Calculated properties

At the r²SCAN+rVV10 with HSE06 band edges level, In on Zn's site in ZnAl2Te4 (space group I-4) (in the growth that favours it most) (remark: further charges may be stable) shows a formation energy with Fermi level in mid gap of 0.26 eV.
According to r2SCAN, the (0001) hexagonal PbTaS2 surface (space group P6_3/mmc) (outermost layer Pb, subsurface S and, on the other side, outermost layer S, subsurface Ta) has a mean surface energy of 0.41 J/m² and a mean tensile surface stress averaged over directions of -0.3 N/m.
According to r²SCAN+rVV10, the (100) orthorhombic Ba3AlAs3 surface (space group Cmce) (outermost layer 2 Ba, subsurface 2 As) has a tensile surface stress averaged over directions of 0.8 N/m.
According to r2SCAN, the (Ir_Sn + Sn_Ir) defect complex in NiAs-type IrSn (charge: 0) has an energy to exchange two nearby atoms of 3.07 eV.